Simulation summary

Y3Bi2Te3 (P4/nmm) by r2SCAN+rVV10 => crystal density 7.42 g cm⁻³, E<sub>compound</sub> − E<sub>competing</sub> phases 32 meV per atom, E<sub>coh</sub> 4.52 eV per atom, DOS at the Fermi level 0.29 per eV per atom
alpha-zinc thioaluminate by r2SCAN+rVV10 => crystal density 3.30 g cm⁻³, E<sub>compound</sub> − E<sub>competing</sub> phases -40 meV per atom, E<sub>coh</sub> 4.28 eV per atom; vs expt.: density = 3.3 g/cm³ (spinel)
TlGaAl<sub>2</sub>As<sub>4</sub> (Pmn2<sub>1</sub>) by r2SCAN+rVV10 => crystal density 5.38 g cm⁻³, E<sub>compound</sub> − E<sub>competing</sub> phases 45 meV per atom, E<sub>coh</sub> 3.51 eV per atom
YScMg2 (R-3m) by DFT-r2SCAN => crystal density 2.86 g cm⁻³, E<sub>compound</sub> − E<sub>competing</sub> phases 143 meV per atom, E<sub>coh</sub> 2.83 eV per atom, DOS at the Fermi level 0.94 per eV per atom
CaMg<sub>2</sub>WN<sub>4</sub> (Pmn2<sub>1</sub>) by DFT-r2SCAN => crystal density 4.86 g cm⁻³, E<sub>compound</sub> − E<sub>competing</sub> phases 1 meV per atom, E<sub>coh</sub> 5.22 eV per atom
NaCaCu<sub>2</sub>H<sub>6</sub> (Fm-3m) by DFT-r2SCAN => crystal density 3.70 g cm⁻³, E<sub>compound</sub> − E<sub>competing</sub> phases 15 meV per atom, E<sub>coh</sub> 2.75 eV per atom, DOS at the Fermi level 0.10 per eV per atom
Cu2Ge3O8 (C2/m) by r2SCAN+U => crystal density 5.87 g cm⁻³, E<sub>compound</sub> − E<sub>competing</sub> phases 61 meV per atom
Ca<sub>2</sub>PbZr<sub>3</sub>O<sub>9</sub> (Pnma) by DFT-r2SCAN => crystal density 5.86 g cm⁻³, E<sub>compound</sub> − E<sub>competing</sub> phases 21 meV per atom, E<sub>coh</sub> 6.60 eV per atom